1. AlPb [P4/mmm]: r2SCAN+rVV10 (remark: doubtful: the cell and its end members may not have kept one structure) ΔE_mix vs. Fm3̄m Pb and Fm3̄m Al 352.6 meV/atom